## bixbyite In2O3 (Ia-3), Bi on In's site, on the In site with 6 O neighbours at a mean 2.19 Å, net spin 0 μB at charge +2 and 1 μB at charge +1, in a metastable form at charge +2
HISS results
remark: such values missed their lab check
energy released on relaxing charge state +2 from the equilibrium geometry of charge state +1 to its own: 1.17 eV
Huang–Rhys factor on the q = +2 potential energy surface, starting from the q = +1 structure: 20
effective phonon energy at charge +2, +2/+1 configuration coordinate: 56 meV
effective phonon energy at charge +1, +2/+1 configuration coordinate: 51 meV

## an O vacancy with added 2 H near the interface of amorphous SiO2 on amorphous InGaZnO4, 0.8 Å into the amorphous InGaZnO4 from interface 1
HSE06 results
remark: one site in one model; the passivant doesn't stay bonded at the defect; its depth differs with its charge
total spin moment in charge state +4: 0.00 μB

## gaseous SiFClBr, name: bromochlorofluorosilyl radical
binary-encounter-Bethe (BEB) theory on Hartree-Fock orbitals with an ωB97M-V threshold results
remark: not checked against measurements
total electron-impact ionization cross section at 10 eV: 0.0794 Å²
total electron-impact ionization cross section at 12 eV: 0.283 Å²
total electron-impact ionization cross section at 15 eV: 1.36 Å²
total electron-impact ionization cross section at 20 eV: 3.67 Å²
total electron-impact ionization cross section at 30 eV: 6.93 Å²
total electron-impact ionization cross section at 50 eV: 9.56 Å²

## Al substituting for Co at the coincidence interface of Si-terminated CoSi2(111) with N-terminated WC-type TaN(0001), substituting for Co 0.7 Å from the interface plane, one solute atom per 0.86 nm², matched at 7:12 surface cells, rotated by 10.9°, TaN strained by -2.2% and -2.2%
r²SCAN results
remark: not checked against measurements; an idealized interface, with no sites tried inside the TaN; a lower structure may exist; the clean interface may be only metastable; the solute relaxes over 1 Å off that site
energy change on moving the solute from a substitutional site in bulk CoSi₂ to the segregation site: -2.00 eV

## amorphous Al2O3 with 7.2 OH per nm², reaction Mo(CO)6 → Mo(CO)5* + CO at a full inhibitor layer of butylphosphonic acid (bound by BuPO3H2 + OH* → PC4H10O3* + H2O; 5.4 per nm²), less one molecule per cell,, 1.11 nm² cell, gas at 10 Pa
transition-state theory on HSE06-D3(BJ)//r2SCAN+rVV10 results
remark: not checked against measurements; from a constrained structure, not a true saddle; one patch of a glass that a learned potential made; the final products' energy is unknown; the reference layer relaxed to a lower form; the slab has a lower form; with estimated vibrations
log10 of the net rate per site in s⁻¹ at 150 °C, for this reaction in the absence of competing ones: -57.0
log10 of the net rate per site in s⁻¹ at 250 °C, for this reaction in the absence of competing ones: -46.2
log10 of the net rate per site in s⁻¹ at 350 °C, for this reaction in the absence of competing ones: -38.8

## amorphous In-Ga-O (In:Ga = 2:1) containing one interstitial N₂ molecule, at a site beside a void where it rests at charge 0 as an N2 molecule, with N bonded to Ga at 2.32 Å, and N bonded to In at 2.41 Å, Fermi level at the conduction band minimum, against N2 gas
HSE06 (relaxed in HSE06) results
remark: a learned potential made the glass; not checked against measurements; without dispersion; one site in one model
E_f (q = 0): 2.42 eV

## a-TiO₂ slab with 4.1 surface OH per nm², reaction [C2H3O2]* + MoO2Cl2 → Cl* + [C2H3O2]MoO2Cl* at a full inhibitor layer of acetic acid (bound by AcOH + OH* → C2H3O2* + H2O; 4.1 per nm²), less one molecule per cell,, 1.46 nm² cell
r2SCAN+rVV10 results
remark: not checked against measurements; from a constrained structure, not a true saddle; one patch of a glass that a learned potential made
transition-state level, with the zero of energy at the separated reactants: -0.31 eV
activation barrier from the adsorbed state: 0.69 eV

## a-HfO₂ slab with 6.7 surface OH per nm², reaction O-H* + HfCl4 → O-HfCl3* + HCl at a full inhibitor layer of butylamine (bound by BuNH2 + OH* → C4H10N* + H2O; 4.2 per nm²), less one molecule per cell,, 1.19 nm² cell, gas at 10 Pa
transition-state theory on ωB97M-V//r2SCAN+rVV10 results
remark: not checked against measurements; an unconfirmed saddle; one patch of a glass that a learned potential made; with estimated vibrations
Arrhenius activation energy at 250 °C, relative to the adsorbed state: 1.13 eV
log10 of the rate constant from the adsorbed state in s⁻¹ at 250 °C: 2.2
decadic logarithm of the reverse reaction rate constant, k in s⁻¹, at 250 °C: 11.8
log10 of the probability of reaction per gas-surface collision at 250 °C: 0.0

## substrate-free Hf₀.₅Zr₀.₅O₂ film 5 cation layers thick, cut parallel to the (101) plane of the tetragonal P42/nmc crystal, indexed on a 3.6 × 3.6 × 5.2 Å cell, Hf and Zr in alternate planes, with 3 NH3 taken up on each face per 45 Å² cell
r2SCAN on r2SCAN+rVV10 geometries results
remark: not checked against measurements
total energy of the corresponding bulk phase relative to the bulk m-phase (P21/c): 114.1 meV per cation

## amorphous In-Ga-Zn oxide (In:Ga:Zn = 1:1:2), O atom (bonded to 3 In and 1 Zn; to 2 In and 1 Zn without the defect; 3.44 Å from the defect) at interstitial H (charge +1; as a hydroxyl; nearest metals Zn at 2.6 Å, In at 2.6 Å, In at 2.8 Å, Zn at 2.8 Å and Ga at 3.0 Å)
r²SCAN results
remark: not checked against measurements; a learned potential made the glass; without the cell's charged background, about 0.2 eV higher per unit of positive charge; with the core hole its sign may differ
O 1s binding energy shift without final-state effects, relative to the O average in the defect-free film: -0.14 eV
initial-state O 1s core-level binding energy shift relative to the same atom in the defect-free structure: 0.15 eV

## bare Ru(0001) slab, dichlorobis(cyclopentadienyl)hafnium adsorbed, 1.01 nm² cell, gas at 10 Pa
transition-state theory on r2SCAN+rVV10 results
log10 θ_eq of the intact molecule at 250 °C, neglecting reactions: 0.0

## Au (Fm-3m), in tension along [110], other stresses relaxed
r²SCAN results
minimum phonon frequency over q-points commensurate with a small supercell at a tensile strain of 3.8% (excluding acoustic modes at Γ, imaginary given as negative): 1.14 THz